Computed values

8-formula-unit CaTiO3 perovskite supercell with 1 La substituted for Ca and 1 Sc for Ti, single SQS, zero stress, space group P1 by HSE06 on r2SCAN+rVV10 geometries (remark: not checked against measurements) -> computed VBM–CBM gap 3.88 eV
hexagonal 2H-MoTe2 (P63/mmc) with Te sites 1% occupied by Sb (2.6×10²⁰ dopants/cm³), bulk layered structure, periodically repeated neutral impurities, r2SCAN+rVV10 lattice of the pure host, spin-orbit coupling not included by r2SCAN on r2SCAN+rVV10 geometries (remark: not checked against measurements) -> depth of E_F below the valence-band edge for rigid undoped-host bands with the same hole count 0.097 eV, electronic density of states at E_F from the undoped band structure, held rigid with the same number of valence band holes 5.3e+21 per eV per cm³
amorphous In-Zn oxide (In:Zn = 2:1), In atom (bonded to 5 O; 3.70 Å from the defect) at an O vacancy (charge +2; the missing O was bonded to 3 In and 1 Zn; nearest metals In at 2.3 Å, In at 2.3 Å, In at 2.6 Å, Zn at 2.7 Å and In at 3.3 Å) by HSE06 on r2SCAN geometries (remark: such values missed their lab check, which had only other elements; a learned potential made the glass; includes a lasting rearrangement of the glass) -> ¹¹⁵In nuclear quadrupole coupling constant (C_Q) 211 MHz
amorphous HfO2 on amorphous In3GaZn2O8, In atom (bonded to 4 O at 2.06 to 2.35 Å and 1 In at 2.82 Å; 2.0 Å from the defect's centre; 3.8 Å into the amorphous In3GaZn2O8 from the interface) at an O vacancy (charge 0; 4.0 Å into the amorphous In3GaZn2O8 from the interface) in a stack by HSE06 ΔSCF (remark: atoms' shifts narrowly missed their lab check; one small model of the interface; includes a wider rearrangement of the stack; atoms move off their sites; the defect has rebonded away from its first site) -> In 3d BE shift vs. the same atom without the defect -0.49 eV
CH3I bound to the Si-terminated (210) face of HfSi (unit cell with b < c < a) by rev-vdW-DF2 (remark: this method missed its lab check on binding energies) -> free energy of adsorption with harmonic vibrational contributions at 200 °C and 10 Pa 0.14 eV, free energy of adsorption with harmonic vibrational contributions at 300 °C and 10 Pa 0.36 eV, free energy of adsorption with harmonic vibrational contributions at 400 °C and 10 Pa 0.58 eV
S diffusion away from the bulk at the Si-terminated NiSi2(111) surface, S coverage 2.0 nm⁻², lowest-energy subsurface site (depth ≤ 2.58 Å) → lowest-energy adsorption site by r2SCAN+rVV10 + harmonic transition-state theory on rescaled rev-vdW-DF2 geometries and vibrations (remark: not checked against measurements; a host atom moved far off its site; metastable, as a structure with a displaced host atom lies lower; the saddle leads to a state with a displaced host atom) -> log10 of the rate coefficient in 1/s at 200 °C 11.9, log10 of the rate coefficient in 1/s at 300 °C 12.1, log10 of the rate coefficient in 1/s at 400 °C 12.3
wurtzite AlN, B–vacancy defect pair (BAl–VN), charge +3, Cs symmetry, local vibrational mode: the 2nd highest of 2 by PBEsol at r2SCAN's lattice (remark: may lie within the host's longitudinal optical band) -> wave number within the harmonic approximation 968 cm^-1
amorphous InGaZnO4 generated with a cooling rate of 270 K/ps, O atom (of a hydroxyl; neighbours Ga at 1.85 Å (which has 4 O), Zn at 2.00 Å (4 O); H at 0.974 Å; 0.97 Å from the defect) at interstitial H (charge +1; as a hydroxyl; nearest metals Ga at 2.4 Å, Zn at 2.5 Å, Ga at 3.2 Å, Ga at 3.3 Å and In at 3.4 Å), 1 eV broadening, energies calibrated against the measured ZnO peak by r2SCAN with a full core hole (remark: such values missed their lab check; a learned potential made the glass) -> O K-edge absorption onset at a cross section of 0.25 Mb 533.97 eV, O K-edge XAS centroid (528–548 eV) 539.50 eV, E_peak of the O K-edge absorption (single peak) 536.6 eV
amorphous GeS2, one Kr atom, at one cell's lowest site, centred 3.35 Å from the nearest atom of the undisturbed glass, closest contact Kr to S 3.43 Å by r2SCAN+rVV10 (remark: not checked against measurements; a learned potential made the glass) -> solution energy (relative to the free gas, negative if bound) -0.20 eV, zero-point energy correction to the solution energy 0.01 eV
O3* → O2* + O* on Rh(211) with 1.7 hfac ligands per nm² preadsorbed, 1.78 nm² cell, hfac: hexafluoroacetylacetonate by harmonic transition-state theory on optB88-vdW//rev-vdW-DF2 (remark: the same calculation in rev-vdW-DF2 missed its lab check on clean surfaces' barriers; it may split as it lands; the layer has a lower arrangement that the search missed; the search may have missed a lower arrangement of the layer) -> decadic logarithm of the forward rate coefficient in s⁻¹ at 200 °C 12.8, decadic logarithm of the forward rate coefficient in s⁻¹ at 300 °C 12.8, decadic logarithm of the forward rate coefficient in s⁻¹ at 400 °C 12.8
Al(CH3CH(CH2)CH3)3 adsorbed on Al/Sc-terminated Al3Sc(111) precovered with 10.3 Sc per nm², 2.03 nm² cell by RPBE//rev-vdW-DF2 (remark: the same calculation in rev-vdW-DF2 missed its lab check on clean surfaces; the surface itself rearranges) -> adsorption energy (negative values indicate binding) -1.61 eV, ΔE_ads relative to the clean surface (positive = weaker adsorption) -1.97 eV
Ag(SO4)(OH)²⁻ (aq), linear, singlet, ligand bound by 1 sulfuryl O; ligand, in any protonation state: sulfate by ωB97M-V/SMD//B3LYP-D4 with no outer waters -> HOMO level -8.996 eV, E(LUMO) (may correspond to a diffuse state) 0.783 eV, continuum solvation energy -859.1 kJ/mol, dipole moment (origin at the center of mass) 9.68 D
zinc-blende CdTe (space group F-43m), F on Te's site, charge -1 by DFT-r2SCAN (remark: such values missed their lab check, which had only other elements) -> initial-state Cd 3d BE shift vs. the perfect crystal (avg. of 2 atoms, 2.4 Å from defect center) -0.40 eV, initial-state Cd 3d BE shift vs. the perfect crystal (avg. of 2 atoms, 2.6 Å from defect center) -0.59 eV, initial-state Te 3d BE shift vs. the perfect crystal (avg. of 4 atoms, 4.2 Å from defect center) -0.24 eV, initial-state Te 3d BE shift vs. the perfect crystal (avg. of 2 atoms, 4.3 Å from defect center) -0.28 eV, initial-state Te 3d BE shift vs. the perfect crystal (avg. of 2 atoms, 4.5 Å from defect center) -0.15 eV, initial-state Cd 3d BE shift vs. the perfect crystal (avg. of 2 atoms, 4.9 Å from defect center) -0.21 eV
Ge (space group No. 227), substitutional Pb on the Ge site at the 30° Shockley partial dislocation, Burgers vector 1/6⟨112⟩, line along ⟨110⟩, glide plane (111), core structure: glide set, with its core atoms paired along the line, one defect per 16.1 Å of line by DFT-r2SCAN -> nearest-neighbor distance of Pb in bulk, q = 0 2.64 angstrom, Löwdin charge of Pb in the bulk, charge state 0 0.17 e, relaxation volume in the bulk, charge state 0 15.2 Å³
aqueous Si(OSiH3)2(OH)-OSiH3 + H3PO4 + H3O⁺ reaction (Si–O cleavage, SiO2 cluster model), associative route in 1 M pre-associated etchant with 3 extra explicit solvent waters by ωB97M-V/SMD//B3LYP-D4 (remark: this method missed its lab check) -> electronic energy of the first transition state (Si-O bond formation) relative to the separated reactants -27.3 kJ/mol, relative electronic energy of the first intermediate (adduct, separated reactants = 0) -31.5 kJ/mol, electronic energy change from the isolated reactants to transition state 2 (hydrogen transfer) -8.5 kJ/mol, E_el(INT2, adduct) − E_el(separated reactants) -17.4 kJ/mol, electronic energy of INT3 (adduct) relative to the separated reactants -15.6 kJ/mol
O_N centre near the interface of Al2O3-capped GaN(0001), in GaN, 3.5 Å from interface 2 (GaN (000-1), N face, against Al2O3), 4 Ga neighbours by DFT-HSE06 (remark: one site in one model) -> net spin moment, q = +1 0.00 μB, nearest-neighbor distance of the O atom, to Ga, charge state +1 2.007 angstrom, IAO charge of the O atom, charge state +1 -0.70 e